InTaO3 [C2/m]
functional: r2SCAN + spin-orbit coupling
S (undoped, highest-σ direction, 900 K): -817 uV/K
S (undoped, second-best conducting axis, 900 K): 33 uV/K
undoped Seebeck coefficient along the third-best conducting direction at 900 K: -925 uV/K

LaTeCl [P4/nmm]
functional: r2SCAN + spin-orbit coupling
remark: The undoped crystal's own electrons and holes change the coefficient by 10 μV/K or more up to 10¹⁹ per cm³ at 900 K, and the second set's often at heavier doping and lower temperature too. Those values hang on the gap, and on giving electrons and holes the same relaxation time. r2SCAN usually makes a gap too narrow. HSE06 gives these bands a gap of 0.89 eV
Seebeck coefficient along a at zero doping and T = 300 K: -480 uV/K
Sc (undoped, 300 K): 226 uV/K